Simulation summary

* the reaction Si2H6* → SiH3SiH2* + H* on Si-terminated CoSi2(111) precovered with 1.8 PF3 per nm², 1.12 nm² cell: r²SCAN+rVV10//rev-vdW-DF2 (remark: the same calculation in rev-vdW-DF2 missed its lab check on clean surfaces' barriers; an adsorbed state may be short-lived; the barrier may be far too high, as the top wasn't joined to the reactant; no saddle, as the path falls straight to the products) energy of the proposed path's top above the separately adsorbed products 1.43 eV